Task: estimate the r²SCAN result for Cd2Cu3Ga (P63/mmc).
Answer: cell volume per atom 14.8 Å³ per atom

Task: estimate the GGA-PBEsol result for a neutral He interstitial in La3RhIn3Sn2 (P31m) (27-atom cell).
Answer: density of electronic states g(E) within roughly 0.4 eV on either side of the Fermi level 0.466 states/eV per atom

Task: estimate the SOGGA result for the (010) facet of ScBi$_2$S$_4$Cl (C2/m) (d$_{slab}$ = 9.8 Å).
Answer: calculated min. direct gap 0.997 eV

Task: estimate the GGA-PBEsol result for O substituting for F (site 3 of 3) in SrWF5 (C2/c) (1 in 20).
Answer: density of electronic states g(E) within roughly 0.4 eV on either side of the Fermi level 0.637 states/eV per atom

Q: What does r²SCAN give for the (100) surface of LaPtInGa2 (P4/nmm) (8.8 Å film)?
A: The γ$_{surf}$ is 1.06 J/m2.

Q: What does r²SCAN give for Hf$_5$Si$_3$ (P6$_3$/mcm)?
A: The lattice parameter a is 7.861 angstrom and the unit-cell parameter c is 5.481 angstrom.
Measurements on Hf5Si3 (P63/mcm) find a = 7.89, c = 5.558 Å (Mn5Si3 type).

Q: What does HSE give for the (11-20) facet of CsLaSTe (R3m) (d$_{slab}$ = 6.7 Å)?
A: The average nearest-neighbor distance ⟨d$_{NN}$⟩ is 3.034 angstrom, the film thickness t from the outermost nuclear positions is 5.418 angstrom and the minimum interatomic distance is 2.702 angstrom.

Task: estimate the HSE result for a Pb-on-Cr substitution in chromium arsenate (CrAsO$_4$) (Pnma) (1 out of 8) (remark: doubtful).
Answer: calculated widest gap in the density of states around E$_F$ 1.267 eV

Task: estimate the PBEsol+DMFT result for TaCo6Al (P-6m2).
Answer: max. long-lived d moment (PM state) 0.391 μB and maximum instantaneous local moment of a d shell 1.476 μB

Q: What does GGA-PBEsol give for Sc2TaNbGe2 (P-4m2) (remark: doubtful: the cell is unstable against strain in DFT)?
A: The elastic stiffness constant C$_{11}$ is 119.8 GPa, the elastic stiffness constant C$_{12}$ is 174.5 GPa, the elastic stiffness constant C$_{13}$ is 73.76 GPa, the elastic stiffness constant C$_{33}$ is 249.0 GPa and the elastic stiffness constant C$_{44}$ is 65.68 GPa.

Task: estimate the HSE result for a Li-on-Nb substitution in Nb$_3$S$_4$ (P6$_3$/m) (1 out of 12).
Answer: substitution energy E$_{sub}$ 0.59 eV

Task: estimate the PET-MAD-S 1.6 (machine-learned potential) result for Ag$_2$GaAl$_6$ (C2/m) (remark: doubtful).
Answer: cell volume per atom 16.2 Å³ per atom

Task: estimate the GGA-PBEsol result for a Pt-on-Ag substitution (next to 12 Ag) in Ag$_2$Al (P4/nmm) (1 out of 16).
Answer: substitution energy E$_{sub}$ -0.09 eV

Task: estimate the r2SCAN+D3(BJ) result for Mg substituting for In (site 2 of 2) in In2Al3PAs4 (R3m) (1 in 8) (remark: doubtful: the moment doesn't fit the electron count, so bands are partly filled on this k-mesh).
Answer: total spin magnetic moment of the cell 0.556 μB and largest atomic spin magnetic moment 0.060 μB

Task: estimate the r2SCAN+rVV10 result for Ir$_4$Al$_2$InSn$_3$ (Pm).
Answer: cell volume per atom 18.0 Å³ per atom

Q: What does HSE give for the (100) surface of Y2Pt2Bi (P4/mbm) (11.8 Å film)?
A: The work function φ is 3.35 eV.